DFT results

Formula & Space group & lab value & Theory & Result \\
\hline
Fe$_{2}$AsO$_{8}$P & C2, #5 & - & r²SCAN+U & density 2.79 g/cm³ \\
GaNbIr$_{2}$ & P6$_{3}$/mmc, #194 & - & GGA-PBE & density 14.04 g/cm³; energy above competing phases 50 meV/atom; cohesive energy 6.55 eV/atom; states at Fermi level 0.54 per eV per atom \\
Au$_{3}$AgCs$_{4}$ & P4/mmm, #123 & - & r²SCAN & density 6.38 g/cm³; cohesive energy 2.23 eV/atom \\
Co$_{2}$NiSiS$_{4}$ & I-42m, #121 & - & r²SCAN & density 4.05 g/cm³; cohesive energy 4.34 eV/atom; states at Fermi level 0.101 per eV per atom \\
CrS & R3m, #160 & CrS (phase not stated): density = 3.97 g/cm³ (powder), cohesive energy = 824 kJ/mol (heats of formation) & r²SCAN & density 4.13 g/cm³; energy above competing phases 60 meV/atom; cohesive energy 4.06 eV/atom; states at Fermi level 0.28 per eV per atom \\
Y2Au4InSn & R-3m & - & r²SCAN & density 11.75 g/cm³; energy above competing phases 38 meV/atom; cohesive energy 4.19 eV/atom; states at Fermi level 0.28 per eV per atom \\
Mn3Si & P63/mmc & Mn3Si (low temperature form, Fm-3m): density = 6.71 g/cm³ (pycnometry) & GGA-PBE & density 6.99 g/cm³; energy above competing phases 62 meV/atom; cohesive energy 4.31 eV/atom; states at Fermi level 0.79 per eV per atom \\
AcLaNa$_{2}$O$_{4}$ & P2$_{1}$/m, #11 & - & r²SCAN & density 5.80 g/cm³; energy above competing phases 32 meV/atom; cohesive energy 5.43 eV/atom \\
InLiSiTe$_{4}$ & I-4, #82 & - & r²SCAN+rVV10 & density 4.92 g/cm³; energy above competing phases 9 meV/atom; cohesive energy 3.19 eV/atom \\
Ti$_{2}$Br & R-3m, #166 & - & HSE06+D3 & density 5.37 g/cm³; energy above competing phases 427 meV/atom \\
La4Pt3 & I-43d & - & GGA-PBE & density 9.79 g/cm³; energy above competing phases 7 meV/atom; cohesive energy 5.81 eV/atom; states at Fermi level 1.13 per eV per atom \\
UNa$_{2}$F$_{6}$ & P2$_{1}$/c, #14 & UNa2F6 (α, cubic fluorite, Fm-3m): density = 5.08 g/cm³ (X-ray diffraction) & r²SCAN+U & density 4.64 g/cm³ \\
tetragonal Ti$_{3}$Bi$_{4}$O$_{12}$ & - & density = 7.96 g/cm³ (tetragonal) & r²SCAN & density 8.18 g/cm³; energy above competing phases 58 meV/atom; cohesive energy 5.25 eV/atom \\
CuLi$_{5}$O$_{4}$ & C2/m, #12 & - & r²SCAN & density 2.87 g/cm³; energy above competing phases 7 meV/atom; cohesive energy 4.04 eV/atom \\
Sc$_{2}$CF$_{2}$ & P-3m1, #164 & - & r²SCAN & density 3.70 g/cm³; energy above competing phases -63 meV/atom; cohesive energy 6.18 eV/atom \\
VLi$_{3}$O$_{4}$ & I-42m, #121 & - & r²SCAN & density 2.69 g/cm³; cohesive energy 5.13 eV/atom \\